First-principles data

monoclinic hafnium oxide in P2_1/c, v_O–S_O, first O site 3-coordinate by Hf, mean 2.08 Å, second O site 3-coordinate by Hf, mean 2.08 Å, spin-only moments 0 μB (charge 0) and 1 μB (charge -1), charge 0 in a higher-lying local minimum by r²SCAN (remark: one charge is never the lowest (negative U); from an extrapolated curve; such values missed their lab check) -> relaxation energy (charge -1, from the geometry of charge 0) 0.68 eV, Huang Rhys factor (charge -1, from the geometry of charge 0) 21
clean 2×1 Si(001) with all top-layer sites occupied by phosphorus, neutral Te atom on Si's site, A = 2.36 nm² per surface cell by HSE06-D3(BJ)//r2SCAN+rVV10 (remark: r2SCAN+rVV10 missed its lab check; includes a rearrangement of the surface; its electronic state is in doubt) -> segregation energy from the ninth atomic layer to the fourth atomic layer (between the dimer rows) (negative if favourable) -0.45 eV
Si(100)-2×1 fully terminated by H–Si–Si–H dimers, reaction Si-H* + GaMe3 → Si-Me* + GaHMe2 (ligand's swap with surface hydrogen), in-plane supercell area of 1.18 nm² by HSE06-D3(BJ)//r2SCAN+rVV10 (remark: its k-points omit Γ, so the gap may be too wide) -> computed gap of the thin slab with its surface states (before the step) 2.12 eV, highest occupied level of the slab (before the step, relative to vacuum) -5.50 eV, lowest unoccupied level of the slab (before the step, relative to vacuum) -3.38 eV, computed gap of the thin slab with its surface states (at the transition state) 2.09 eV, computed gap of the thin slab with its surface states (after the step, with any gaseous product gone) 2.11 eV, highest occupied level of the slab (after the step, with any gaseous product gone, relative to vacuum) -5.34 eV
Ti substituting for Si at the coincidence interface of tetragonal WSi2(110) with Ta-terminated WC-type TaN(0001), solute occupying an Si site 1.0 Å from the interface plane, one per 0.71 nm², surface cells matched 4:9, rotated by 0.2°, TaN strained 3.1% and 2.3% by r²SCAN (remark: not checked against measurements; an idealized interface, with no sites tried inside the TaN) -> segregation energy from a substitutional site in bulk WSi2 (negative if bound) -1.19 eV
bixbyite In2O3 in Ia-3, Gd on In's site, C2-symmetric In site, neutral by r²SCAN -> on-site force constant of Gd (softest direction) 14.5 eV/Å², on-site force constant of Gd (intermediate direction) 17.6 eV/Å², on-site force constant of Gd (stiffest direction) 19.2 eV/Å²
wurtzite aluminum nitride in P6_3mc, Zr_Al–Ti_Al, charge -1, spin 1/2, about Cs symmetry, nucleus: Al with 4 N at 1.80 to 1.91 Å, 3.19 Å from the atom with the most spin, mean of 2 alike by DD-PBE0 on HSE06 geometries (remark: the ground state is unsure) -> quadrupole coupling eQVzz/h of ²⁷Al -4.80 MHz, net spin on the atom (in its Voronoi cell) 0.008 electrons
tetragonal Hf0.5Zr0.5O2 (P42/nmc), -1% biaxial strain relative to the polar phase's (101) plane, lowest-energy orientation for this phase, one Hf16Zr16O64 SQS cell by GGA-PBEsol (remark: not checked against measurements) -> computed band gap 4.24 eV
hexagonal boron nitride, C_N–C_N, at the measured lattice, charge -1, spin 1/2, about C2v symmetry, nucleus: N with 3 B at 1.43 to 1.46 Å, 2.54 Å from the atom with the most spin, mean of 2 alike by r2SCAN on HSE06 geometries -> quadrupole coupling eQVzz/h of ¹⁴N -0.55 MHz, net spin on the atom (in its Voronoi cell) 0.018 electrons
the reaction SiH3N(CH3)2* → N(CH3)2* + SiH3* on Si-terminated tetragonal MoSi2(112) precovered with 8.1 Cl per nm², 1.24 nm² cell by rev-vdW-DF2 (remark: this method missed its lab check on clean surfaces' barriers; the layer has a lower arrangement that the search missed; the surface itself rearranges; the layer rearranges into a higher form than its reference, and a lower one may exist; may include a further rebuilding of the surface; it binds differently on the clean surface) -> energy of the transition state less that on the clean surface, both relative to the gas 3.46 eV
amorphous In-Ga-Zn-O (In:Ga:Zn = 1:2:1), O atom (bonded to 1 In and 2 Ga; 2.59 Å from the defect) at an O vacancy with one H 3.9 Å away (charge -1; as H on metal; the missing O was bonded to 2 Ga and 1 Zn; the metals nearest to the vacant site are Ga at 1.3 Å, Ga at 2.1 Å, In at 2.1 Å, Ga at 3.3 Å and Ga at 3.4 Å) by LAK on r2SCAN geometries (remark: such values missed their lab check; a learned potential made the glass; metals trap two of the electrons, and in HSE06 such forms are almost never as stable as charge +1) -> quadrupole coupling C_Q of ¹⁷O 4.95 MHz
single Fe adatom at a close-packed step on the Nb(110) surface by r2SCAN+rVV10 (remark: this method missed its lab check on barriers; the adatom is metastable, as it's lower once it enters or rearranges the surface; the program warned about an electronic state; the slab's magnetism may be an artefact) -> barrier for descending the step by a hop, from its upper edge 1.090 eV, Ehrlich-Schwoebel barrier by a hop (descent saddle less terrace saddle) 0.832 eV
zinc-blende silicon carbide, Rh_Si center, 3C polytype, charge 0, spin 1/2, about C3v symmetry, nucleus: C with 4 Si at 1.88 to 1.89 Å, 4.78 Å from the atom with the most spin, mean of 3 alike by r2SCAN on HSE06 geometries (remark: in a test radical the isotropic part was over 25% off the all-electron value) -> isotropic ¹³C hyperfine coupling a 23.5 MHz, axial ¹³C hyperfine coupling b (A∥ = a + 2b) 0.96 MHz
monoclinic zirconia in P2_1/c, Sc_Zr center by DD-RSH-CAM -> distance from the Sc atom to its nearest neighbour, O (charge +1) 2.07 Å, displacement of the Sc atom from the lattice site (charge +1) 0.22 Å
Si segregated to the coincidence interface between Cu(001) and TiN(001), area per solute 0.83 nm², supercell with 13:9 surface cells, rotation angle 33.7°, in-plane strains in TiN of 1.5% and 1.5% by GGA-PBEsol (remark: the same calculation in r2SCAN missed its lab check; an idealized interface, with no sites tried inside the TiN) -> Rice-Wang change in the work of separation per solute atom (negative if embrittling) (solute on the Cu fracture surface) -0.06 eV
amorphous In-Ga oxide (In:Ga = 3:1), O atom (bonded to 3 In and 1 Ga; 2.88 Å from the defect) at interstitial H (charge -1; as a hydroxyl; nearest metals In at 2.4 Å, Ga at 2.6 Å, In at 2.6 Å, In at 2.7 Å and In at 2.8 Å) by r²SCAN (remark: such values missed their lab check; a learned potential made the glass; it may ionize in a larger cell; metals trap two of the electrons, and in HSE06 such forms are almost never as stable as charge +1) -> quadrupole coupling C_Q of ¹⁷O -2.66 MHz, field-gradient asymmetry η 0.18
TaSi2 (tantalum disilicide) in P6_222, Os diffusing by the vacancy mechanism, replacing tantalum, with a tantalum-site vacancy as its partner by r²SCAN -> Bader charge of Os (in the lowest state) -1.09 e, magnetic moment of Os (in the lowest state) 0 μB, relaxation volume (in the lowest state) -10.3 Å³, shortest Os-Si distance (in the lowest state) 2.55 Å, shortest Os-Ta distance (in the lowest state) 3.21 Å
bilayer of MoSiGeN4 (N-Si-N-Mo-N-Ge-N from the bottom) in AbBcBbA BaAcAaB stacking, site letters run upward through the stack, cations lowercase and anions uppercase by r2SCAN+rVV10 (remark: not checked against measurements) -> valence band maximum relative to the vacuum above (at Γ) -5.808 eV, share of the valence band maximum on layer 1 from the bottom 2 %, share of the valence band maximum on layer 2 from the bottom 98 %, conduction band minimum relative to the vacuum above (at K) -4.928 eV, share of the conduction band minimum on layer 1 from the bottom 100 %, share of the conduction band minimum on layer 2 from the bottom 0.00 %
step Ir(acac)3* → Ir(CH3C(O)CC(CH3)O)(acac)2* + H* on the (211) face of iridium precovered by 5.5 CH3 adsorbates per nm², 1.82 nm² cell, acac: acetylacetonate by rev-vdW-DF2 -> C-H distance in the transition state (breaking bond) 1.63 Å, magnitude of the transition state's imaginary frequency (rigid slab) 920 cm-1, net Bader charge on the adsorbate in the transition state -0.19 e, zero-point correction to the forward barrier -0.20 eV
cubic cadmium telluride, Au_Cd center, in the q = -1 charge state by r²SCAN (remark: such values missed their lab check, which had only other elements) -> initial-state Te 3d binding-energy shift from the perfect crystal (mean over 3 atoms 2.7 Å from the defect's centre) -0.35 eV, initial-state Te 3d binding-energy shift from the perfect crystal (one atom 2.8 Å from the defect's centre) -0.35 eV, initial-state Cd 3d binding-energy shift from the perfect crystal (mean over 12 atoms 4.6 Å from the defect's centre) -0.30 eV
reaction in which HF, acting with the H3O⁺ cation, splits the Ti–O bond of TiF3–OSi(OH)3 (a cluster model of titanium silicate) in water, 1 M pre-complexed etchant, +3 explicit H2O, new metal-ligand bond forms first by LC-ωPBE-D3(BJ)/SMD//B3LYP-D4 (remark: this method missed its lab check; the metal has fewer neighbors than in many solids, so may react far more easily than its film; the metal may hold too few waters; ωB97M-V's barriers on metals are below measured ones; forms with a further bridge, which can be much lower, were left out) -> Gibbs energy barrier at 25 °C (largest rise from the reactants or any minimum reached first) 32.6 kJ/mol, log10 of the Eyring rate per bond in s⁻¹ (25 °C, 1 mol/L of preassociated etchant) 7.1
amorphous In-Zn oxide (In:Zn = 2:1), In atom (neighbours O at 2.13, 2.16, 2.18, 2.21 and 2.61 Å; H at 1.81 Å; nearest metal In at 3.24 Å; 1.81 Å from the defect) at interstitial H (charge -1; as H on metal; nearest metals In at 1.8 Å, In at 1.9 Å, In at 3.0 Å, In at 3.4 Å and Zn at 3.7 Å) by HSE06 ΔSCF on r2SCAN geometries (remark: not checked against measurements; a learned potential made the glass; usually not the lowest form at this charge; includes a lasting rearrangement of the glass; without the cell's charged background, about 0.2 eV higher per unit of positive charge) -> core-level In 3d binding-energy shift (relative to its element's mean in the defect-free film) 0.10 eV
ZrSi2 (zirconium disilicide) in Cmcm, free-standing 3.96 nm thick (010) film, slab of 26 atomic planes cleaved to leave Si 2.14 Å above the underlying Zr plane on each face, conduction along [001] at 300 K by RPBE on rescaled r2SCAN geometries (remark: not checked against measurements) -> ballistic conductance per width (Fermi level shifted by -0.2 eV) 19.2 G₀/nm, ballistic conductance per width (Fermi level shifted by -0.1 eV) 19.5 G₀/nm, ballistic conductance per width (Fermi level shifted by +0.1 eV) 20.7 G₀/nm, ballistic conductance per width (Fermi level shifted by +0.2 eV) 21.0 G₀/nm
amorphous SiO2 with 1.4 free OH per nm², ligand transfer O* + COF2 → O-COF* + F*, which hands F to a top Si atom (originally bonded to 4 O), 1.45 nm² cell by transition-state theory on r2SCAN+rVV10 (remark: not checked against measurements; one patch of a glass that a learned potential made; the site is in a strained three-membered ring; the surface is metastable, as it has a lower form) -> log10 of the rate of crossing the barrier in s⁻¹ (from the gas at 1 Torr, per free site, 150 °C) -9.6, log10 of the rate of crossing the barrier in s⁻¹ (from the gas at 1 Torr, per free site, 250 °C) -7.6, log10 of the rate of crossing the barrier in s⁻¹ (from the gas at 1 Torr, per free site, 350 °C) -6.2, log10 of the rate constant of crossing the barrier in s⁻¹ (from the adsorbed state, 150 °C) -3.0, log10 of the rate constant of crossing the barrier in s⁻¹ (from the adsorbed state, 250 °C) -0.2, log10 of the rate constant of crossing the barrier in s⁻¹ (from the adsorbed state, 350 °C) 1.6
the gas-phase dissociative electron attachment e⁻ + YH(OiPr)2 → Y(OiPr)2⁻ + H by ωB97M-V//ωB97X-D3(BJ) (remark: not checked against measurements) -> thermochemical threshold energy at 0 K 2.21 eV
initially bare monoclinic WO3 (001) surface after exchanging 3.7 O nm⁻² for 2 F apiece, surface area of 1.08 nm² per cell by r2SCAN+rVV10 (remark: a rebuilt layer, which a real surface needn't reach; from a provisional projection) -> mean F-W ICOHP (added F bonded to 1 W) -6.71 eV, mean F-W bond order ICOBI (added F bonded to 1 W) 0.78
amorphous In-Ga-Zn-O (In:Ga:Zn = 2:1:2), Zn atom (neighbours O at 2.03, 2.03 and 2.05 Å; H at 1.54 Å; nearest metal Zn at 2.67 Å; 1.54 Å from the defect) at an O vacancy with one H 2.2 Å away (charge -1; as H on metal; the missing O was bonded to 1 In and 3 Zn; the metals nearest to the vacant site are Zn at 1.5 Å, In at 1.9 Å, Zn at 2.4 Å, Zn at 2.5 Å and Zn at 3.7 Å) by r²SCAN (remark: such values missed their lab check; a learned potential made the glass; metals trap two of the electrons, and in HSE06 such forms are almost never as stable as charge +1) -> quadrupole coupling C_Q of ⁶⁷Zn -31.6 MHz, field-gradient asymmetry η 0.77
(110) CuCl surface, ligand transfer Cl* + Ga(CH3)3 → CH3* + GaCl(CH3)2, which hands CH3 to a top Cu atom (originally bonded to 3 Cl), surface area of 1.60 nm² per cell by r2SCAN+rVV10 (remark: not checked against measurements; the whole slab distorted, so it may not be the real surface) -> adsorption energy before reaction (negative if bound) -0.62 eV, reaction energy (from the separated reactants to the separated products, in the surface's lowest form found) 0.09 eV
the first transition state in the aqueous cleavage of the In-P bond of In(OH)2(H2O)-PH2 (a cluster model of InP) by acid hydrolysis with H3O⁺, no further explicit waters, etchant at 1 mol/L, hydrolysis; at this point: 2 H transfers by B3LYP-D4/C-PCM -> In-P distance (bond to the leaving group) 2.516 Å, magnitude of the imaginary frequency 1227 cm-1
polar orthorhombic (Pca21) Hf0.25Zr0.75O2 with Si on 3.12% of the cation sites, fully relaxed, single Zr24Hf7SiO64 SQS by LDA (remark: not checked against measurements) -> mean optical permittivity 5.38
PF3/Rh(100), in-plane cell area 1.16 nm² by rev-vdW-DF2 -> mean adsorption energy per adsorbate (negative if bound) (0.9 per nm²) -1.85 eV, mean adsorption energy per adsorbate (negative if bound) (1.7 per nm²) -1.86 eV, mean adsorption energy per adsorbate (negative if bound) (2.6 per nm²) -1.87 eV, mean adsorption energy per adsorbate (negative if bound) (3.4 per nm²) -1.87 eV, mean adsorption energy per adsorbate (negative if bound) (4.3 per nm²) -1.87 eV, mean adsorption energy per adsorbate (negative if bound) (5.2 per nm²) -1.74 eV
free-standing (111) slab of monoclinic (P21/c) Hf0.5Zr0.5O2 with 6 cation layers, Hf and Zr in alternate planes, bare, doped with 1 Ti for Hf per 49 Å² cell, dopants in the outermost cation layer by one-shot HSE06 on r2SCAN+rVV10 orbitals and geometries (remark: not checked against measurements) -> solution energy (taking up rutile TiO2 and giving off monoclinic HfO2) -0.053 eV per Ti
a single Zr adatom at a B step (with a triangular microfacet) of Hf(0001) by transition-state theory on r2SCAN+rVV10 with PBEsol's prefactor (remark: this method missed its lab check on barriers; the slab's magnetism may be an artefact; only a scale, as the barrier is under 3 kT) -> rate per path of hopping on the terrace (25 °C) 1.6e+11 s⁻¹, rate per path of hopping on the terrace (100 °C) 2.5e+11 s⁻¹, rate per path of hopping on the terrace (250 °C) 4.1e+11 s⁻¹, rate per path of hopping on the terrace (400 °C) 5.5e+11 s⁻¹